[MACE-MPA-0 (machine-learned potential)] tetragonal Sc₄CoCu₃ [P4/mmm]: shear modulus (Hill average) = 42.81 GPa, Young's modulus (Hill average) = 110.2 GPa, elastic constant C11 = 144.0 GPa, elastic constant C12 = 55.66 GPa, elastic constant C13 = 59.68 GPa, elastic constant C33 = 139.4 GPa
[MACE-MPA-0 (machine-learned potential)] rhombohedral RuZrNbN₂ [R3m], under uniaxial strain of -3% in the [0001] direction: energy relative to the unstrained cell = 8.704 meV/atom, uniaxial stress, positive in tension = -7.318 GPa
[PBEsol] hexagonal La₂Te₂HF [P-6m2] (remark: doubtful: two programs disagree under PBEsol): hole mass (harmonic mean over directions) = 0.594 m_e
[LDA] Lu2ScInN [P4/mmm]: density of states within about 0.2 eV of the Fermi level = 0.421 states/eV per atom
[RPA@r2SCAN] TiMo4 [I4/m]: energy of formation = -0.1 eV per atom
[HSE06+D3(BJ)] InSbSSe2 [P3m1]: calculated smallest direct gap = 0.895 eV, hole mass (harmonic mean over directions) = 0.517 m_e, median energy of the optical transitions = 3.692 eV
[PBEsol+DMFT] Fe2PtCoNi4 [P4/mmm]: calculated band gap = 0.0 eV
[LDA] cubic IrAu₃ [Pm-3m]: volume = 16 Å³ per atom
[PBEsol] rhombohedral LuSiO [R-3m] (remark: doubtful): mean electron mass = 0.74 electron masses
[HSE06] orthorhombic HfSiO₄ [Cmmm], (010)-plane biaxial strain: +2.4%, cell clamped out of plane: calculated smallest direct gap = 3.409 eV, hole mass (harmonic mean over directions) = 1.585 m_e, mean in-plane stress, positive in tension = 17.74 GPa
[HSE06] trigonal RePtS₃Se [P3m1]: net moment = 0.2 μB per atom
[HSE06] orthorhombic W₂CoAg [Pmm2]: calculated band gap = 0.0 eV
[PBEsol+SOC] tetragonal Pd₅Cu [P4/mmm]: density of states within about 0.2 eV of the Fermi level = 1.728 states/eV per atom
[r2SCAN+D3(BJ)] tetragonal C₅H₅NO [P4₁2₁2], external pressure of 6 GPa: calculated band gap = 3.3 eV
[r2SCAN+D3(BJ)] monoclinic C₁₀H₁₀Fe [P2₁/c], external pressure of 3 GPa: mean electron mass = 2.84 electron masses
[optB88-vdW] triclinic CH₃F₂NOS [P-1], external pressure of 2 GPa: calculated band gap = 5.1 eV
[HSE06] Zn7MgSe7Te [P3m1]: energy of formation = -0.9 eV per atom
[PBEsol] hexagonal Ta₄V₃ [P6/mmm]: volume = 16 Å³ per atom
[r2SCAN+D3(BJ)] trigonal Mg₂Ga₂Te₂Se₃ [P-3m1]: energy of formation = -0.8 eV per atom
[HSE06] Nb3MoRu2 [P4/mmm], -1% biaxial strain in the (001) plane: density of states within about 0.2 eV of the Fermi level = 0.399 states/eV per atom
[HSE06] G-phase MnAl₁₂, external pressure of 20 GPa: density of states within about 0.4 eV of the Fermi level = 0.156 states/eV per atom
[TPSS] orthorhombic FeAlGe [Pnma] (remark: doubtful: it includes the strain energy of another functional's geometry): energy of formation = -0.2 eV per atom
[HSE06] orthorhombic SnGeCSi₅ [P222], under uniaxial strain of +1.5% in the [001] direction: density of states within about 0.2 eV of the Fermi level = 0.049 states/eV per atom
[HSE06@PBE] tetragonal KLiSn₄I₁₀ [I422]: calculated band gap = 2.1 eV
[TM] trigonal PtTe₂O₆F₂ [P-3]: density of states within about 0.4 eV of the Fermi level = 0.417 states/eV per atom
[rVV10] C4H4I2ZnN2 [C2/c]: mean distance from the Zn site to its 4 nearest neighbours = 2.554 Å
[r2SCAN] tetragonal RuCo₃CuAl₃ [P4mm]: net moment = 0.5 μB per atom
[HSE06] trigonal Ba₃MnSb₂O₆ [P-3m1]: largest spin moment on one atom = 4.496 μB
[MACE-MPA-0 (machine-learned potential)] cubic MnRuRhGe [F-43m], (001) biaxial strain, ε = -3%: energy relative to the unstrained cell = 16.97 meV/atom, mean in-plane stress, positive in tension = -5.865 GPa
[r2SCAN] monoclinic Rb₂Na₃Br₅ [C2/m], under uniaxial strain of +1% in the [001] direction (remark: doubtful: differences from other cells or methods may come from unequal k-meshes, smearings or other settings): lattice constant a = 15.76 Å, lattice constant b = 4.472 Å, density = 3.255 g/cm³, shortest distance from Na to its first shell of neighbours = 2.849 Å, longest distance from Na to its first shell of neighbours = 3.060 Å, mean transverse strain = -0.344 %
[LDA] CdZrN2 [I41/amd]: hole mass (harmonic mean over directions) = 0.577 m_e
[r2SCAN] monoclinic KSbF₄ [C2] (remark: doubtful: two programs disagree under PBEsol): mean electron mass = 1.52 electron masses